DFT results

At the hybrid DFT (HSE06) level, Cd1 Pb5 S6(0 1 0) surface (C2/m) (18.5 Å film) shows an ionization potential of 4.78 eV.
According to SevenNet-0 (machine-learned potential), Rb1 Se2 Ti1 (C2/c) has a bulk modulus of 10 GPa.
At the vdW-DF3-opt2 level, the (101) surface of BaCa (P4/nmm) (8.3 Å film) shows a work function of 2.73 eV.
At the r²SCAN+D3(BJ) level, a neutral Pd vacancy (6-fold site) in Pd3ZnO6 (Cmmm) (40-atom cell) shows a net spin moment of the cell of 3.926 μB and a largest spin moment on one atom of 0.360 μB.
According to DFT-PBEsol, Mo1 W6(0 1 0) surface (Fmmm) (8.9 Å film) has a calculated band gap of 0.00 eV.
At the HSE12s level, Cd1 Na1 O2 Rb1 (C2/c) shows a calculated band gap of 2.77 eV.
According to SevenNet-0 (machine-learned potential), Co3 Fe6 Lu1 Y2 (R-3m) has an elastic constant C44 of 36.19 GPa, a highest zone-centre vibration of the computed cell of 282.2 cm⁻¹, an energy of mixing from LuY2Fe9 and LuY2Co9 in the R-3m structure of -1.411 meV/atom, a Poisson's ratio (Hill average) of 0.339, a longitudinal speed of sound in a polycrystal of 4.220 km/s and a transverse speed of sound in a polycrystal of 2.081 km/s.
At the BEEF-vdW level, a neutral H interstitial in Ga5AlN3P3 (Cm) (36-atom cell) shows a calculated widest gap near the Fermi level of 0.249 eV and a calculated gap between filled and empty levels of 0.000 eV.
According to optPBE-vdW, D019 Fe3Ge(10-11) surface (15.1 Å film) has a magnetic moment of 1.56 μB/atom.
According to PBEsol+DMFT, Co3 W1(1 0 0) surface (Pmmn) (4.0 Å film) has a calculated band gap of 0.00 eV.
According to DFT-PBEsol, KLiMgO2 (C2/m) has a volume of 12.9 Å³/atom.
According to DFT (LDA), Ba1 Cu1 Sr2(11-20) surface (R-3m) (10.9 Å film) has a work function of 2.68 eV.
At the DFT (r2SCAN) level, Al1 Cd1 Sb1 Se1 (R3m) shows a hole mass (harmonic mean over directions) of 0.212 m_e.
According to DFT (r2SCAN), neutral antisite Sb on the In sublattice (Sb_In) in Ga2 In1 P2 Sb1 (Cm) (36-atom cell) has a mean outward shift of the defect site's first shell of neighbours of 0.125 Å and a largest shift of a host atom of 0.290 Å.
At the DFT-PBEsol level, neutral antisite Zr on the La sublattice (Zr_La) in Ge1 La1 Zr1 (P4/nmm) (24-atom cell, from the pure elements) shows a formation energy of 0.50 eV.
At the WC level, S on the As site (S_As) in As3 H1 Sr5 (P6_3/mcm) (1 in 12) (remark: doubtful: it includes the strain energy of another functional's geometry) shows a substitution energy of -0.52 eV.